Calculated properties

amorphous Ga-Zn oxide (Ga:Zn = 1:2), Zn atom (neighbours O at 1.93, 2.00, 2.06 and 2.11 Å; nearest metal Zn at 2.70 Å; 3.72 Å from the defect) at an O vacancy holding one H (charge 0; as H on metal; the missing O was bonded to 1 Ga and 3 Zn; nearest metals Ga at 2.0 Å, Zn at 2.0 Å, Zn at 2.5 Å, Zn at 2.5 Å and Zn at 2.8 Å); LAK on r2SCAN geometries (remark: a learned potential made the glass; this form is never the stable one in HSE06); s-orbital spin population in the atom's PAW sphere: 0.002 electrons; p-projected spin density integrated over the atomic PAW sphere: 0.003 electrons; net spin of d character in the atom's projector augmented-wave sphere: 0.003 electrons
Al(C2H5)3* → Al(C2H5)2* + C2H5* on Br-precovered (6.9 nm⁻²) Al/Sc-terminated Al3Sc(111), supercell area of 1.16 nm²; r2SCAN+rVV10//rev-vdW-DF2 (remark: the same calculation in rev-vdW-DF2 missed its lab check on clean surfaces' barriers); reaction barrier measured from the adsorbed reactant: 0.98 eV; apparent activation energy relative to the gas-phase reactant: 0.34 eV
4H-carborundum, B incorporated on the Si sublattice, at a hexagonal (h) Si lattice site, total spin moment 1 μB in the 0 charge state and 0 μB in the -1 charge state; HSE06 hybrid DFT (remark: from an extrapolated curve; such barriers missed their lab check, and real ones can be far lower); Marcus barrier height for electron trapping at the defect with charge 0: 1.08 eV; Marcus barrier for hole capture in charge state -1: 0.10 eV
parallel bilayer of CdI2-type ZnBr2 on PtSe2 in AbC CaB stacking, stacking listed bottom to top, anions in uppercase, layers strained to a common in-plane lattice constant; optB86b-vdW (remark: not checked against measurements; sensitive to the choice of valence shells); E − E(AbC AbC): 67.96 meV per unit cell; interlayer distance between facing atomic planes: 3.788 Å
cubic copper [Fm-3m, #225], randomly distributed substitutional Ge on Cu sites, defect-to-lattice-site ratio 5.8:100; r2SCAN on PBEsol geometries; density of states at the Fermi level: 0.28 states/(eV atom)
the reaction Co(iPr-dad)* → Co* + iPr-dad* on Co/Si-terminated CoSi2(110), iPr-dad: 1,4-diisopropyl-1,4-diazabutadiene; r2SCAN+rVV10//rev-vdW-DF2 (remark: this method puts whole depositions too far uphill); ΔrE for separately adsorbed species: -0.36 eV
indium gallium oxide (amorphous, 1 In per 2 Ga), Ga atom (bonded to 4 O; to 5 O without the defect; 2.52 Å from the defect) at an O vacancy (charge +2; the missing O was bonded to 1 In and 2 Ga; nearest metals Ga at 2.4 Å, In at 2.5 Å, Ga at 2.5 Å, In at 3.1 Å and Ga at 3.6 Å); r2SCAN meta-GGA (remark: such values missed their lab check; a learned potential made the glass; includes a lasting rearrangement of the glass; the sign means little, as η is near 1); ⁷¹Ga quadrupolar coupling constant C_Q: 13.7 MHz; electric-field-gradient (EFG) asymmetry η: 0.94
surface reaction Ir(CH2CHCH2)(CO)3_ads → Ir(CH2CHCH)(CO)3_ads + H_ads on single-crystal Ir(100); harmonic transition-state theory on optB88-vdW//rev-vdW-DF2 (remark: the same calculation in rev-vdW-DF2 missed its lab check on barriers; it probably has a faster way to split); log10 of the forward rate constant in s⁻¹ at 200 °C: 7.9; log10 of the forward rate constant in s⁻¹ at 300 °C: 8.8; log10 of the forward rate constant in s⁻¹ at 400 °C: 9.4; log10 of the reverse rate constant in s⁻¹ at 300 °C, per site at unit coverages: 3.8; base-10 logarithm of the reactive sticking coefficient at 300 °C: 0.0
Al(CH3)3 on the Al/Ni-terminated (110) surface of NiAl at an initial PF3 coverage of 3.2 nm⁻², supercell area of 0.94 nm²; rev-vdW-DF2 (remark: it may split as it lands); nearest surface Ni distance from adsorbate Al: 2.49 Å; shortest adsorbate-surface Al-Al bond length: 2.84 Å; nearest surface Al distance from adsorbate C: 2.16 Å; longest Al–C bond in the adsorbed species: 2.23 Å
fluorinated (-111)-oriented slab of monoclinic HfO2 with 18.3 × 10¹⁴ fluorine atoms per cm², reaction Hf* + 4 F* + THF(g) → Hf vacancy + HfF4(THF)(g) at a top Hf atom (originally bonded to 6 F; already out on the surface, 6.3 Å from its lattice site), on a reconstructed surface, cell area 1.31 nm²; RPBE//r2SCAN+rVV10 (remark: not checked against measurements; the surface has many rebuilt forms, and lower ones may exist; the surface is metastable, as it has a lower form); overall ΔE per removed atom: 0.39 eV
HF-dosed β-Si3N4(10-10) with 4.5 nm⁻² NH2 and 4.5 nm⁻² NH, at HF coverage 4.5 nm⁻², reaction HF(g) → HF(surface, split or whole), 1.32 nm² supercell; rev-vdW-DF2//r2SCAN+rVV10 (remark: not checked against measurements); mean energy of reaction for building up this coverage from zero: -1.43 eV; average ΔE of reaction over the coverage range from 3.0 per nm² to the present coverage: -1.37 eV
monoclinic HfO2 [P21/c], Hg on Hf's site, charge -1, spin 1/2, about C1 symmetry, nucleus: O with 2 Hf at 2.06 to 2.08 Å and 1 Hg at 2.21 Å, with the most spin; HSE06 hybrid DFT; ¹⁷O HFC principal value Aii (lowest in magnitude): 8.95 MHz; ¹⁷O principal hyperfine coupling constant (middle by magnitude): 10.8 MHz; ¹⁷O principal hyperfine coupling constant (largest in magnitude): -173 MHz; core spin-polarisation contribution to A_iso(¹⁷O): 52.3 MHz
grain-boundary Sb in bcc Mo, S3 (111)[1-10] symmetric tilt boundary, solute concentration at the boundary of 1 atom/0.69 nm²; r2SCAN meta-GGA (remark: not checked against measurements); surface segregation energy from a substitutional site in bulk Mo, solute left at its as-cleaved site (negative if bound): -3.05 eV
In-Ga-Zn oxide (amorphous, 2:3:1 metal atomic ratio), O atom (bonded to 2 In, 1 Ga and 1 Zn; 3.73 Å from the defect) at interstitial H (charge +1; as a hydroxyl; nearest metals Ga at 2.3 Å, In at 2.6 Å, In at 2.7 Å, In at 2.9 Å and In at 2.9 Å); LAK on r2SCAN geometries (remark: such values missed their lab check; a learned potential made the glass); ¹⁷O QCC (C_Q): -1.02 MHz
quartz-type germanium(IV) oxide, complex formed by Al incorporated on the Ge sublattice and Si incorporated on the Ge sublattice, charge 0, spin 1/2, about C1 symmetry, nucleus: Ge with 4 O at 1.72 to 1.75 Å, 3.96 Å from the atom with the most spin; HSE06 hybrid DFT (remark: HSE06, which gave the structure, may spread the hole too far); ⁷³Ge NQCC (eQV_zz/h): 17.5 MHz; EFG asymmetry (Vxx − Vyy)/Vzz: 0.56; N↑ − N↓ in the atom's Voronoi cell: -0.001 electrons; s-orbital spin population in the atom's PAW sphere: -0.001 electrons; p-projected spin magnetization within the atom's PAW sphere: -0.001 electrons; d contribution to the site's PAW-sphere spin magnetisation: 0.001 electrons
aqueous oxidation of the Si-Si bond of Si(OH)3-SiH2CH3 (a cluster model of carbon-doped silicon) by HO2⁻, 3 more waters included explicitly, 1 mol dm⁻³ etchant, oxidation proceeds stepwise; r2SCAN-D4/SMD//B3LYP-D4 (remark: this method missed its lab check; the change with temperature is unreliable); log10 of the pseudo-first-order Eyring rate constant per bond in s⁻¹ at 80 °C and 1 mol/L etchant: 6.7
Zn0.67Mg0.33O in the NaCl (B1) structure containing 16.7% strontium on the metal sites, fully relaxed, single Zn24Mg16Sr8O48 SQS; r2SCAN+rVV10; Zn effective coordination number: 4.7; d_mean(Zn), bond length: 2.081 Å; Mg effective coordination number: 5.5; d_mean(Mg), bond length: 2.119 Å; Sr effective coordination number: 5.8; d_mean(Sr), bond length: 2.424 Å
otherwise unpassivated GaN(10-10) surface, reaction GeH4(g) + NH2* → NH(GeH3)* + H2(g) (exchange with a surface group; the two bonds swap partners) at a surface Ga atom, N-H at a neighbouring site, 1.32 nm² periodic surface cell; r2SCAN+rVV10 (remark: not checked against measurements); pre-reaction adsorption energy, negative when bound: -0.53 eV; reaction energy with both reactants and products at infinite separation: -0.26 eV; energy of the adsorbed products relative to the separated reactants, before desorption: -0.43 eV; desorption energy of the gaseous product: 0.17 eV
cubic platinum dialuminide [Fm-3m, #225], Pd incorporated on the Al sublattice, rich limits from the elemental reference phases or the onset of spontaneous vacancy formation, neglecting secondary compound phases; r2SCAN meta-GGA (remark: not checked against measurements); solution energy of Pd under Pt-rich conditions, relative to bulk Pd: -0.38 eV; solution energy of Pd under Al-rich conditions, relative to bulk Pd: 1.07 eV
gaseous CoCp(PF3), name: (cyclopentadienyl)(trifluorophosphine)cobalt; binary-encounter-Bethe (BEB) theory on Hartree-Fock orbitals with an ωB97M-V threshold (remark: not checked against measurements); σ_ion (total, electron impact, 8 eV): 0.0496 Å²; σ_ion (total, electron impact, 10 eV): 0.577 Å²; σ_ion (total, electron impact, 12 eV): 1.46 Å²; σ_ion (total, electron impact, 15 eV): 2.71 Å²; σ_ion (total, electron impact, 20 eV): 5.48 Å²; σ_ion (total, electron impact, 30 eV): 10.9 Å²
the reaction Ti(N(CH3)2)2Cl2* → Ti(CH3NCH2)(N(CH3)2)Cl2* + H* on Al-terminated Al3Ti(110) precovered with 5.0 C2H5 per nm², 1.4 nm² cell; harmonic transition-state theory on RPBE//rev-vdW-DF2 (remark: the barrier may be too high, as the path starts above the reactants' lowest state; the program warned about an electronic state; the layer rearranges into a higher form than its reference, and a lower one may exist; may be too fast, as any rise to the separated fragments isn't counted); decadic logarithm of the reactive sticking coefficient at 300 °C in the absence of blocking by the layer: -30.3
TaSi2 [P6222], Cr on Si's site, rich limits set by the pure elements or spontaneous vacancies, ignoring other compounds; RPBE on r2SCAN geometries (remark: not checked against measurements); solution energy of Cr under Ta-rich conditions, relative to bulk Cr: 0.87 eV; solution energy of Cr under Si-rich conditions, relative to bulk Cr: 1.54 eV
gallium on the silicon site near the interface of SiO2 on polar-face Al0.25Ga0.75N, amorphous SiO2 on Al0.25Ga0.75N(000-1) (N face), interface no. 2, 5.8 Å from the interface into the SiO2, site with 4 O nearest neighbours; HISS (remark: one site in one model; a metastable level in HSE06; includes a wider rearrangement of the stack; involves a charge at which the stack's own anions bond to each other; not converged with the cell's size; the same calculation in HSE06 missed its lab check); ε(+2/0) − E_VBM, Al0.25Ga0.75N: 1.11 eV
hydroxylated wurtzite ZnO(0001) (5.6 bridging OH/nm²), F atom (bonded to Si; one of 4 alike) of intact adsorbed SiF4, 0.92 nm⁻² coverage; r2SCAN on r2SCAN+rVV10 geometries (remark: the slab has an unscreened polarization field; a bond of the surface opens); ground-state Bader charge of F: -0.84 e; q_Bader(F) with the core hole (hole charge included): 0.01 e; increase in the adsorbate's Bader electron population with the core hole (an overestimate of the charge transfer): 0.14; full span of initial-state F 1s XPS shifts within the set of like atoms (highest − lowest): 0.20 eV